{"compound": "In6O", "space_group": "R-3m", "method": "r2SCAN+rVV10", "remark": "doubtful: it includes the strain energy of another functional's geometry", "ΔHf [eV atom⁻¹]": -0.22}